Computed values

1. Hf2CoSn2 (C2/m): r2SCAN meta-GGA Hf 5d projected DOS at the Fermi level (states/eV per Hf atom) 0.62, Co 3d projected DOS at the Fermi level (states/eV per Co atom) 0.71, Sn 5s projected DOS at the Fermi level (states/eV per Sn atom) 0.016, Sn 5p projected DOS at the Fermi level (states/eV per Sn atom) 0.17
2. Na3NbO4 (P2/c): r2SCAN meta-GGA formation enthalpy -2.43 eV atom⁻¹
3. Ca2Mg2PuN4 (C2/m): r2SCAN meta-GGA n(Pu 6d) per atom summed over filled states 1.8, mean energy of the filled plutonium 6d states measured from the valence band edge -3.03 eV, n(Pu 5f) per atom summed over filled states 4.9, mean energy of the filled plutonium 5f states measured from the valence band edge -1.10 eV, n(N 2p) per atom summed over filled states 4.5, mean energy of the filled nitrogen 2p states measured from the valence band edge -2.31 eV
4. SrB2Br8 (C2/c): r2SCAN+rVV10 first-neighbor distance r(B–Br) 1.95 Å, first-neighbor distance r(Sr–Br) 3.09 Å
5. ZrTiSb (Pnma): r2SCAN meta-GGA calculated bandgap energy 0.00 eV
6. Cr2GeVTe6 (R3): r2SCAN+rVV10 formation enthalpy -0.31 eV atom⁻¹
7. Fr3AlF6 (Fm-3m): r2SCAN meta-GGA formation enthalpy -3.35 eV atom⁻¹
8. SrCa8As6 (R-3): r2SCAN+rVV10 hole eff. mass (ab plane) 2.3 m_0, mh* along c 0.29 m_0
9. CoNi2InC (P4/mmm): r2SCAN meta-GGA magnetic moment at the Co site 1.19 μ_B, magnetic moment at the Ni site 0.10 μ_B, magnetic moment at the C site 0.03 μ_B
10. Au4InSnBi2 (Imma): r2SCAN meta-GGA optical absorption per unit volume of a small spherical particle in water between 400 and 700 nm 7.3 μm²/μm³, optical absorption per unit volume of a small spherical particle in water between 700 and 1350 nm 1.8 μm²/μm³
11. TiPtZn (P-3m1): r2SCAN meta-GGA CIE 1976 lightness 80, CIELAB red-green coordinate a* -2, colour coordinate b* 5, chroma C* 5
12. Pd2RhS4 (Imma): r2SCAN meta-GGA first-neighbor distance r(Pd–S) 2.34 Å, first-neighbor distance r(Rh–S) 2.37 Å
13. BaPd4Ga6 (P-6m2): r2SCAN meta-GGA formation enthalpy -0.59 eV atom⁻¹
14. C16H26Cl4N2O8Pt (P-1): r2SCAN+rVV10 shifted to the HSE06 gap refractive index n (λ → ∞) 1.76, high-frequency dielectric constant ε∞ 3.11, index of refraction n for 589 nm light 1.80, long-wavelength birefringence 0.277, Δn(589 nm) 0.318, V-number 25
15. SrAu8Bi3 (P3m1): r2SCAN meta-GGA resistivity × MFP, worst axis 48.2 ×10⁻¹⁶ Ω m²
16. GaCmO3 (Pnma): r2SCAN meta-GGA CBM effective mass 0.40 m_0
17. C7H9NO3 (P212121): r2SCAN+rVV10 CBM effective mass 32.00 m_0
18. La2Ir4GaSb3 (P-4m2): r2SCAN meta-GGA resistivity × MFP, worst axis 43.9 ×10⁻¹⁶ Ω m²
19. Y3RhIr2ZnSn2 (Amm2): r2SCAN meta-GGA mean Y Bader volume 14.8 Å³, mean Rh Bader volume 22.0 Å³, mean Ir Bader volume 27.9 Å³, mean Zn Bader volume 17.1 Å³, mean Sn Bader volume 22.0 Å³
20. TaNb12Sb3 (Pmmm): r2SCAN meta-GGA n(Ta 5d) per atom summed over filled states 3.8, occupied Ta 5d band centre relative to EF -1.89 eV, n(Nb 4d) per atom summed over filled states 4.4, occupied Nb 4d band centre relative to EF -1.91 eV, n(Sb 5s) per atom summed over filled states 1.3, occupied Sb 5s band centre relative to EF -10.68 eV
21. Ag2CrSe2F (Pmmn): r2SCAN meta-GGA net magnetic moment μ 0.50 μ_B/atom
22. C22H4F8O2 (P-1): r2SCAN+rVV10 n(F 2p) per atom summed over filled states 5.2, mean energy of the filled fluorine 2p states measured from the valence band edge -6.52 eV
23. Zr8CO3 (C2/m): r2SCAN meta-GGA calculated bandgap energy 0.00 eV
24. CsHoW2O8 (P-3m1): r2SCAN meta-GGA formation enthalpy -2.75 eV atom⁻¹
25. Hf2ZrRh3 (P4/mmm): r2SCAN meta-GGA resistivity × MFP, worst axis 17.0 ×10⁻¹⁶ Ω m²
26. Ra2Cu2PaSe5 (C2/m): r2SCAN+rVV10 Vzz at the Ra nucleus -12.5 ×10²¹ V/m², quadrupole asymmetry parameter for radium 0.26, Vzz at the Cu nucleus 1.90 ×10²¹ V/m², quadrupole asymmetry parameter for copper 0.20, magnitude of e²qQ/h at the Cu site 10.1 MHz, position of the highest-frequency peak in the copper NQR spectrum 5.09 MHz
27. Zr5Sb4 (P63/mcm), 121Sb Mössbauer effect: r2SCAN meta-GGA mean isomer shift δ with respect to InSb 1.69 mm/s
28. Fe3Ni12Si (P4/mmm): r2SCAN meta-GGA n(Fe 3d) per atom summed over filled states 6.6, occupied Fe 3d band centre relative to EF -3.86 eV, n(Ni 3d) per atom summed over filled states 8.8, occupied Ni 3d band centre relative to EF -2.47 eV, n(Si 3p) per atom summed over filled states 3.1, occupied Si 3p band centre relative to EF -5.17 eV
29. BaPt2BiSb (P21/m): r2SCAN+rVV10 unscreened plasma energy of the conduction electrons 4.01 eV, smallest principal Drude plasma energy ħω_p 2.44 eV, energy of the lowest plasmon mode 11.83 eV, negative of the ratio of the real to the imaginary part of the permittivity at 633 nm 0.08, solar energy absorption of an opaque layer 45 %, daylight transmittance of a 10 nm film 37 %
30. Cr2P3O10 (P21/m): r2SCAN+U cell volume per atom 11.5 Å3/atom
31. KGaAs2O7 (P-1): r2SCAN meta-GGA hole effective mass mh* at 2° from the (001) normal 5.0 m_0, hole effective mass mh* at 11° from [010] 8.0 m_0, hole effective mass at 18° from the a* axis 14 m_0
32. Fe2Mo3O12 (P-1): r2SCAN+U cell volume per atom 14.8 Å3/atom